At the rVV10 level, a 2D sheet of monoclinic InGaSe3 (C2/m, no. 12) (1 monolayer) shows a formation energy of -0.39 eV/atom. According to r²SCAN, monoclinic Ta2CrMo2Fe (C2/m, no. 12) (remark: doubtful) has a formation energy of 0.05 eV/atom. According to LDA, monoclinic TaTiCo4Al10 (C2/m, no. 12) (remark: doubtful: it includes the strain energy of another functional's geometry) has a formation energy of -0.19 eV/atom. According to PET-OMat-S (machine-learned potential), tetragonal Pu2Rh2In (P4/mbm, no. 127) has a formation energy of -0.56 eV/atom.